Simulation summary

| Formula | Case | Functional | Al-Ru bond length (min) [angstrom] | Longest Al–Ru bond [angstrom] | d_Al-Al [angstrom] | Surface–adsorbate Al–O bond length [angstrom] |
|---|---|---|---|---|---|---|
| clean RuAl(110) | surface Al atom (bonded to 6 Ru and 2 Al, and to O of the adsorbate; 0.1 Å above the adsorbate-free surface's top heavy atom) beside intact adsorbed acetylacetone (enol), surface coverage 1.00 nm⁻² | r²SCAN+rVV10 | 2.55 | 2.69 | 3.00 | 2.03 |